First-principles data

B1 lead monoselenide, on the r2SCAN+rVV10 structure | HLE17 | theoretical E_g (direct) 1.08 eV [measured: smallest direct gap 0.29 eV (rocksalt, 300 K, direct)]
ferroelectric lithium metatantalate (R3c, No. 161), on the r2SCAN structure | G₀W₀@r²SCAN, plus r²SCAN's shift by spin-orbit coupling | theoretical E_g (direct) 5.80 eV [measured: smallest direct gap 4.9 eV (298 K)]